DFT results

L12 SnNi3 in Pm-3m by PBEsol+DMFT -> largest lasting magnetic moment of any d shell in the paramagnetic regime 0.092 μ_B, largest instantaneous d-electron local moment 0.986 μ_B, ratio of the quasiparticle effective mass to the band mass 1.600
Cu₃Co₂Ti₃ in P6̄2m, #189 by r²SCAN+rVV10 -> formation energy per atom -0.16 eV atom⁻¹
Cd₂MgS₂Te in P3m1, #156 by GGA-PBEsol (remark: without LO-TO splitting) -> highest-frequency Γ mode without LO–TO splitting 297 cm⁻¹
Sb₂SSeTe, isolated sheet by HSE (remark: doubtful: the cell's symmetry or starting geometry may have kept it from a lower structure) -> electron affinity χ 4.84 eV